DFT results

Task: estimate the MS1 result for a neutral Ga vacancy (site 4 of 4) in Ga2BP3 (P3m1) (48-atom cell) (remark: doubtful: the moment doesn't fit the electron count, so bands are partly filled on this k-mesh).
Answer: net μ_spin per cell 1.151 Bohr magnetons and largest on-site spin moment 0.348 Bohr magnetons